Computed values

FeGeOS (space group P4/nmm, No. 129) / rev-vdW-DF2 / reflectance at 589 nm 15.42 % / refractive index at 589 nm 1.601 / extinction coefficient at 589 nm 0.898 / refractive index at 193 nm 1.869 / extinction coefficient at 193 nm 0.974
Na₂SnH₅F (space group I4mm, No. 107) / DFT (PBEsol) / reflectance at 589 nm 11.97 % / refractive index at 589 nm 2.056 / extinction coefficient at 589 nm 0.054 / refractive index at 193 nm 2.071 / extinction coefficient at 193 nm 1.455
Hf4SnC2As (space group P-6m2) / rMGGAC / reflectance at 589 nm 51.18 % / refractive index at 589 nm 2.892 / extinction coefficient at 589 nm 2.924 / refractive index at 193 nm 1.807 / extinction coefficient at 193 nm 1.902
A7 P, -3% (0001) biaxial strain / PBEsol+D3(BJ) (remark: doubtful: it relaxed to a cell whose proportions differ from the given one's by over 8%) / reflectance at 589 nm 87.80 % / refractive index at 589 nm 0.863 / extinction coefficient at 589 nm 4.981 / refractive index at 193 nm 1.381 / extinction coefficient at 193 nm 3.288 [expt.: unstrained P (white, I-43m): refractive index 2.144 (at 589 nm, 298 K)]